Calculated properties

Calculations on wurtzite zinc(II) oxide with PBEsol on HSE06 bands+SOC yield an isotropically averaged electron mobility μe at room temperature of 300.9 cm2/V·s, a basal-plane electron mobility at room temperature of 324.2 cm2/V·s, a μe along c at room temperature of 254.5 cm2/V·s, a longitudinal electron mobility (parallel to stress, 300 K) of 254.5 cm2/V·s and an average electron mobility perpendicular to the stress at room temperature of 324.2 cm2/V·s. Experiment gives it an electron mobility of 200 cm²/(V s) (adamantine, 300 K, Hall mobility), an electron mobility of 150 cm²/(V s) (in the basal plane) and an electron mobility of 170 cm²/(V s) (wurtzite, single crystal, along c, 300 K, Hall mobility).
Calculations on cubic cesium auride (Pm3̄m) (under biaxial strain of +1.2% in the (110) plane) with PBEsol on HSE06 bands+SOC yield an isotropically averaged electron mobility μe at room temperature of 156.2 cm2/V·s, a mean mobility of electrons parallel to the strained plane at room temperature of 156.2 cm2/V·s, an electron mobility μ⊥ (perpendicular to the strained plane, T = 300 K) of 156.1 cm2/V·s, a 300 K hole mobility μp, avg. over crystal directions of 335.7 cm2/V·s, an average hole drift mobility in the plane of strain at room temperature of 330.1 cm2/V·s and an out-of-plane hole mobility at room temperature (normal to the strain plane) of 346.8 cm2/V·s.